According to DFT (r2SCAN), rhombohedral calcium bismuth oxide CaBiO3 (space group R-3, no. 148) has a Re(ε) at 633 nm of 5.0 and an optical dielectric constant (imaginary part, 633 nm) of 0.01.
At the DFT (r2SCAN) level, monoclinic intermetallic Ca3CuZn (space group C2/m, no. 12) shows a Re(ε) at 633 nm of -11 and an optical dielectric constant (imaginary part, 633 nm) of 5.9.
At the DFT (r2SCAN) level, Ba3Mg4Au4 (space group I-43m) shows a Re(ε) at 633 nm of -8.5 and an optical dielectric constant (imaginary part, 633 nm) of 11.
According to r2SCAN+rVV10, cubic europium cadmium oxide Eu3CdO (space group Pm-3m, no. 221) has a Re(ε) at 633 nm of 1.0 and an optical dielectric constant (imaginary part, 633 nm) of 10.
At the DFT (r2SCAN) level, rhombohedral intermetallic MgAg4Al2 (space group R-3m, no. 166) shows a Re(ε) at 633 nm of -13 and an optical dielectric constant (imaginary part, 633 nm) of 17.
At the DFT (r2SCAN) level, orthorhombic intermetallic SrCu (space group Pnma, no. 62) shows a Re(ε) at 633 nm of -9.4 and an optical dielectric constant (imaginary part, 633 nm) of 9.5.
At the DFT (r2SCAN) level, Y3RuGa3Sn2 (space group P-62m) shows a Re(ε) at 633 nm of 11 and an optical dielectric constant (imaginary part, 633 nm) of 17.
According to DFT (r2SCAN), cubic intermetallic BaOsGa3 (space group Pm-3m, no. 221) has a Re(ε) at 633 nm of 14 and an optical dielectric constant (imaginary part, 633 nm) of 7.0.
According to DFT (r2SCAN), BaPtAl2 (space group R-3m) has a Re(ε) at 633 nm of -3.4 and an optical dielectric constant (imaginary part, 633 nm) of 7.1.
According to DFT (r2SCAN), orthorhombic intermetallic ZrCu3 (space group Pmmn, no. 59) has a Re(ε) at 633 nm of 3.4 and an optical dielectric constant (imaginary part, 633 nm) of 17.
According to DFT (r2SCAN), W2AlSi (space group P4mm) has a Re(ε) at 633 nm of 19 and an optical dielectric constant (imaginary part, 633 nm) of 22.
According to DFT (r2SCAN), monoclinic intermetallic MgAg8Al2 (space group C2/m, no. 12) has a Re(ε) at 633 nm of -14 and an optical dielectric constant (imaginary part, 633 nm) of 9.2.
At the DFT (r2SCAN) level, trigonal intermetallic Ir2Al3 (space group P-3m1, no. 164) shows a Re(ε) at 633 nm of -7.2 and an optical dielectric constant (imaginary part, 633 nm) of 15.
According to DFT (r2SCAN), tetragonal intermetallic La2Pd4AlSn3 (space group P-4m2, no. 115) has a Re(ε) at 633 nm of -3.2 and an optical dielectric constant (imaginary part, 633 nm) of 14.
According to DFT (r2SCAN), CuP (space group Cmcm) has a Re(ε) at 633 nm of 2.5 and an optical dielectric constant (imaginary part, 633 nm) of 8.2.
According to DFT (r2SCAN), tetragonal titanium copper arsenide TiCuAs2 (space group P4/nmm, no. 129) has a Re(ε) at 633 nm of -0.87 and an optical dielectric constant (imaginary part, 633 nm) of 25.
At the DFT (r2SCAN) level, Y3Mg3CuGe2 (space group P-62m) shows a Re(ε) at 633 nm of 7.3 and an optical dielectric constant (imaginary part, 633 nm) of 25.
At the r2SCAN+rVV10 level, orthorhombic La3GeTe2 (space group Immm, no. 71) shows a Re(ε) at 633 nm of 6.3 and an optical dielectric constant (imaginary part, 633 nm) of 7.1.
According to DFT (r2SCAN), orthorhombic intermetallic Sc5Ir6Zn (space group Immm, no. 71) has a Re(ε) at 633 nm of -7.3 and an optical dielectric constant (imaginary part, 633 nm) of 15.
At the DFT (r2SCAN) level, Y6In5Al (space group Cmmm) shows a Re(ε) at 633 nm of -4.0 and an optical dielectric constant (imaginary part, 633 nm) of 26.
According to DFT (r2SCAN), LuNi2B2C (space group I4/mmm) has a Re(ε) at 633 nm of 0.80 and an optical dielectric constant (imaginary part, 633 nm) of 18.
According to DFT (r2SCAN), Hf2TaBi (space group P4/mmm) has a Re(ε) at 633 nm of 3.7 and an optical dielectric constant (imaginary part, 633 nm) of 22.
According to r2SCAN+rVV10, NbPd3Se4 (space group P-43m) has a Re(ε) at 633 nm of 3.4 and an optical dielectric constant (imaginary part, 633 nm) of 3.4.
At the DFT (r2SCAN) level, MgGaSn4 (space group P21/c) shows a Re(ε) at 633 nm of -35 and an optical dielectric constant (imaginary part, 633 nm) of 28.